Simulation summary

r2SCAN shifted to the HSE06 gap with spin–orbit coupling predicts that Bi2Ge2O7 in C2/m has a refractive index along c* at a wavelength of 589 nm of 2.12, a b-axis refractive index at 589 nm of 2.16 and a RI at 589 nm (along a) of 2.24. r2SCAN+rVV10 shifted to the HSE06 gap predicts that CaHPO4·2H2O in Cc has a principal refractive index at 589 nm (axis close to the bc-plane normal) of 1.57, a n(589 nm) at 7° from c of 1.57 and a b-axis refractive index at 589 nm of 1.58. Experiment gives CaHPO4·2H2O (Cc) a refractive index of 1.557 (brushite, at 589 nm). r2SCAN+rVV10 shifted to the HSE06 gap gives triclinic C11H16Cl2CuN4 in P-1 a n(589 nm) at 38° from c of 1.64, a principal refractive index at 589 nm (46° from b) of 1.80 and a refractive index for 589 nm light polarised at an angle of 13° to the a-axis of 1.82. r2SCAN shifted to the HSE06 gap predicts that orthorhombic O3Te in Pnma has a RI at 589 nm (along a) of 2.14, a b-axis refractive index at 589 nm of 2.13 and a RI at 589 nm (along c) of 2.11. r2SCAN+U shifted to the HSE06 gap gives monoclinic F6Sn2V in C2/c a refractive index for 589 nm light polarised at an angle of 33° to the a-axis of 1.86, a b-axis refractive index at 589 nm of 1.87 and a n(589 nm) at 46° from c of 1.91. r2SCAN+rVV10 shifted to the HSE06 gap predicts that orthorhombic Rb2S5 in P2_12_12_1 has a RI at 589 nm (along a) of 2.29, a b-axis refractive index at 589 nm of 2.16 and a RI at 589 nm (along c) of 2.16. r2SCAN shifted to the HSE06 gap predicts that triclinic AgF6Zr in P-1 has a principal refractive index at 589 nm (52° from b) of 1.52, a refractive index for 589 nm light polarised at an angle of 19° to the a-axis of 1.66 and a n(589 nm) at 11° from c of 1.67. r2SCAN shifted to the HSE06 gap predicts that monoclinic B4C in Cm has a n(589 nm) at 49° from c of 2.63, a b-axis refractive index at 589 nm of 2.66 and a refractive index for 589 nm light polarised at an angle of 20° to the a-axis of 2.69. Experimentally, B4C (trigonal, R-3m) has a refractive index of 3.231 (at 589 nm). r2SCAN+U+rVV10 shifted to the HSE06 gap predicts that tetragonal Cl6MnPb2 in P4_2/mnm has a n(E ⊥ c) at 589 nm of 2.02 and a RI at 589 nm (along c) of 2.06. r2SCAN+rVV10 shifted to the HSE06 gap predicts that orthorhombic Ba2Bi2Sr in Ibam has a RI at 589 nm (along a) of 4.42, a b-axis refractive index at 589 nm of 3.47 and a RI at 589 nm (along c) of 3.77. r2SCAN+U shifted to the HSE06 gap predicts that monoclinic Li4MnO12W3 in P2 has a b-axis refractive index at 589 nm of 2.12, a refractive index for 589 nm light polarised at an angle of 11° to the a-axis of 2.14 and a n(589 nm) at 12° from c of 2.23. r2SCAN shifted to the HSE06 gap gives monoclinic LaO5Pu in C2/c a n(589 nm) at 3° from c of 2.22, a principal refractive index at 589 nm (axis close to the bc-plane normal) of 2.25 and a b-axis refractive index at 589 nm of 2.37. r2SCAN shifted to the HSE06 gap predicts that AuAlS2 in P63/mmc has a n(E ⊥ c) at 589 nm of 2.71 and a RI at 589 nm (along c) of 2.98. r2SCAN shifted to the HSE06 gap gives orthorhombic Rb2SnZn in Cmcm a RI at 589 nm (along a) of 3.53, a b-axis refractive index at 589 nm of 5.20 and a RI at 589 nm (along c) of 3.98. r2SCAN+rVV10 shifted to the HSE06 gap gives C11H6ClN4O3Re in P-1 a principal refractive index at 589 nm (23° from b) of 1.86, a refractive index for 589 nm light polarised at an angle of 31° to the a-axis of 2.49 and a n(589 nm) at 11° from c of 2.56. r2SCAN+rVV10 shifted to the HSE06 gap gives rhombohedral BiCaIMg in R-3m a n(E ⊥ c) at 589 nm of 3.18 and a RI at 589 nm (along c) of 2.97.